ZnAu₂F₈ [P4/mcc, #124] / DFT-r2SCAN / first-neighbor distance r(Au–F): 1.94 Å / first-neighbor distance r(Zn–F): 2.16 Å
CaAu₂F₈ [I422, #97] / DFT-r2SCAN / electron density-of-states effective mass: 4.8 m₀ / effective conduction band density of states (300 K): 2.6e+20 cm^-3 / energy distance from the lowest conduction band to the next: 0.13 eV / hole effective mass mh*: 3.1 m₀ / hole DOS effective mass: 5.4 m₀ / effective density of states for holes at T = 300 K: 3.2e+20 cm^-3
PtGa₂I₄Br₄ [C2/m, #12] / r²SCAN+rVV10 / per-atom electron population of the occupied Pt(5d) states: 8.9 / band center ε_5d − E_VBM of occupied Pt states: -1.81 eV / per-atom electron population of the occupied Ga(4s) states: 1.0 / band center ε_4s − E_VBM of occupied Ga states: -7.39 eV / per-atom electron population of the occupied Ga(4p) states: 1.7 / per-atom electron population of the occupied I(5p) states: 5.0
CoNi₂Pt [I4/mmm, #139] / DFT-r2SCAN / resistivity–mean free path product along the worst axis: 6.64 ×10⁻¹⁶ Ω m² / current spin polarization: 31 %